Ag3Mg4Mo6O24 in P-1 / r²SCAN / C11: 132 GPa / C12: 41.2 GPa / C13: 47.0 GPa / C22: 90.8 GPa / C23: 56.8 GPa / C33: 103 GPa